First-principles data

LiCo2O4 [C2/c] by r2SCAN+U => shear modulus 81 GPa, Young's modulus 209 GPa
ZnB4O7 [Cmcm] by DFT (r2SCAN) => shear modulus 137 GPa, Young's modulus 346 GPa
V4GaSnC2 [P-6m2] by DFT (r2SCAN) => shear modulus 105 GPa, Young's modulus 261 GPa
Ho2CTe [P63/mmc] by r2SCAN+rVV10 => shear modulus 66 GPa, Young's modulus 163 GPa
TiNbAs [Pnma] by DFT (r2SCAN) => shear modulus 90 GPa, Young's modulus 228 GPa
BaMn2O4 [P21/m] by r2SCAN+U => shear modulus 41 GPa, Young's modulus 108 GPa
Mn4Fe2Ga3 [C2/m] by DFT (r2SCAN) => shear modulus 66 GPa, Young's modulus 167 GPa
WC-type VN [P-6m2] by DFT (r2SCAN) => shear modulus 279 GPa, Young's modulus 664 GPa; vs experiment: VN (Fm-3m): shear modulus = 159 GPa (isotropic average); VN (cubic, Fm-3m): Young's modulus = 380 GPa (298 K)
Mn2Pd3 [Cmcm] by DFT (r2SCAN) => shear modulus 65 GPa, Young's modulus 169 GPa
Pr2Co2SnC [Immm] by DFT (r2SCAN) => shear modulus 34 GPa, Young's modulus 91 GPa
CsLi2Bi [Pmmn] by r2SCAN+rVV10 => shear modulus 10 GPa, Young's modulus 24 GPa
LiAlGeS4 [I-4] by DFT (r2SCAN) => shear modulus 21 GPa, Young's modulus 52 GPa
wurtzite MnO by DFT (r2SCAN) => shear modulus 23 GPa, Young's modulus 66 GPa; vs experiment: MnO (cubic, Fm-3m): shear modulus = 66 GPa (polycrystal, 293 K, isotropic average from single-crystal data), Young's modulus = 173 GPa (polycrystal, 293 K, isotropic average from single-crystal data)
Rb2SiAs2 [Ibam] by DFT (r2SCAN) => shear modulus 10 GPa, Young's modulus 27 GPa
W3Re [Fm-3m] by DFT (r2SCAN) => shear modulus 168 GPa, Young's modulus 432 GPa
Fe3Co4Ga [Im-3m] by DFT (r2SCAN) => shear modulus 114 GPa, Young's modulus 288 GPa